Simulation summary

Calculations on monoclinic Sr₂BiSbO₆ (P2₁/c, monoclinic) with r2SCAN yield a bulk modulus of 135 GPa.
With r2SCAN, we obtain for TiWMo6Co8Si8 (Pm) a bulk modulus of 274 GPa.